DFT results

An O atom (bonded to O, and to 2 Ru of the surface) of intact adsorbed O3 on Ru(0001), with a quarter layer of O in hcp hollows (2×2) (coverage 0.99 per nm²) was studied in RPBE ΔSCF on r²SCAN+rVV10 geometries (remark: not checked against measurements; at best metastable, as a reacted form is lower), where its O 1s XPS chemical shift referenced to O bonded to O in gas-phase O₃, with the work function of the surface without adsorbate added equals -5.34 eV.
Interstitial H next to interstitial O in β-Si3N4 [P63/m] (charge 0, spin 1/2, about C1 symmetry) was studied in hybrid DFT (HSE06) (remark: this charge is never the stable one), where its total spin-up minus spin-down population of the H atoms equals 0.02 electrons, its total spin-up minus spin-down population of the N atoms equals 0.39 electrons, its total spin-up minus spin-down population of the O atoms equals 0.60 electrons and its total spin-up minus spin-down population of the Si atoms equals -0.01 electrons.